[PBEsol] barium iron phosphide BaFe2P2 [#139], (101) face, thickness t = 10.8 Å (remark: doubtful): work function = 4.27 eV